Simulation summary

## MnS in Ibam, orthorhombic
DFT (r2SCAN) results
heat of formation: -1.0 eV atom⁻¹
experiment: MnS (alabandite, Fm-3m): formation enthalpy = -213.87 kJ/mol (298.15 K)

## Li2IrTeSe5 in P-1, triclinic
DFT (r2SCAN) results
heat of formation: -0.6 eV atom⁻¹

## ZrTi2Cr3Ge3 in Amm2, orthorhombic
DFT (r2SCAN) results
heat of formation: -0.5 eV atom⁻¹

## MgCr6Sn in I4/mmm, tetragonal
DFT (r2SCAN) results
heat of formation: 0.0 eV atom⁻¹

## Ba3Ti3H2O6 in Cmcm, orthorhombic
DFT (r2SCAN) results
heat of formation: -2.6 eV atom⁻¹

## OsTe2 in Pnnm, orthorhombic
DFT (r2SCAN) results
heat of formation: -0.1 eV atom⁻¹

## AgAlSnS4 in Imma
DFT (r2SCAN) results
heat of formation: -0.7 eV atom⁻¹

## GeAs2Se5 in P21/c, monoclinic
r²SCAN+rVV10 results
heat of formation: -0.2 eV atom⁻¹

## Ti5B8N in R-3m, rhombohedral
DFT (r2SCAN) results
heat of formation: -1.2 eV atom⁻¹

## MgV6S12 in P21/m, monoclinic
DFT (r2SCAN) results
heat of formation: -1.1 eV atom⁻¹

## InGeSi in I4/mmm, tetragonal
DFT (r2SCAN) results
heat of formation: 0.3 eV atom⁻¹

## ZrNb3Mn6Fe2 in P3m1, trigonal
DFT (r2SCAN) results
heat of formation: 0.0 eV atom⁻¹

## LiYZr2N4 in R-3m
r²SCAN+rVV10 results
heat of formation: -1.8 eV atom⁻¹

## BaPdO2 in Pnma, orthorhombic
DFT (r2SCAN) results
heat of formation: -1.8 eV atom⁻¹

## Mn2GaB2 in Cmmm, orthorhombic
DFT (r2SCAN) results
heat of formation: -0.3 eV atom⁻¹

## Y5B in P21/c, monoclinic
DFT (r2SCAN) results
heat of formation: -0.1 eV atom⁻¹